First-principles data

Within rev-vdW-DF2//r²SCAN+rVV10, the reaction OH(surface) + HF(g) → F(surface) + H2O(g) on OH-terminated Si(111) (one OH per top Si) with 2.6 OH per nm² replaced by F (periodic surface cell, 1.15 nm² in area) (remark: r2SCAN+rVV10 missed its lab check on metals) is found to have a mean reaction energy (from zero up to this coverage) of -0.30 eV and a mean reaction energy (from 0.9 per nm² up to this coverage) of -0.30 eV.